Computed values

Q: What does harmonic transition-state theory on rev-vdW-DF2 give for the surface reaction CH3CC* + O* ⟶ CH2CC* + OH* on the Ru(0001) slab (remark: this method missed its lab check on barriers)?
A: The base-10 logarithm of the per-site forward rate constant in s⁻¹ at 200 °C and unit coverages is -2.5, the base-10 logarithm of the per-site forward rate constant in s⁻¹ at 300 °C and unit coverages is 0.1, the base-10 logarithm of the per-site forward rate constant in s⁻¹ at 400 °C and unit coverages is 1.9 and the log10 of the reverse reaction rate per site in s⁻¹ at unit coverages and 300 °C is 7.2.

Q: What does harmonic transition-state theory on optB88-vdW//rev-vdW-DF2 give for *CH3C(CH2)CH3 → *CH3C(CH)CH3 + *H over Mo(110) (remark: the same calculation in rev-vdW-DF2 missed its lab check on barriers)?
A: The log₁₀ of the forward rate constant k_f (s⁻¹) at 200 °C is 8.7, the log₁₀ of the forward rate constant k_f (s⁻¹) at 300 °C is 9.5, the log₁₀ of the forward rate constant k_f (s⁻¹) at 400 °C is 10.1, the log10 of the reverse reaction rate per site in s⁻¹ at unit coverages and 300 °C is 5.3 and the log10 of the reaction probability per incident gas molecule at 300 °C is 0.0.